Ni migration by the vacancy mechanism in Ti [P63/mmc] (on Ti's site, paired with a vacancy of Ti) was studied in r2SCAN, where its magnetic moment of Ni (in the lowest state) equals 0.06 μB, its relaxation volume (in the lowest state) equals -14.2 Å³ and its shortest Ni-Ti distance (in the lowest state) equals 2.67 Å.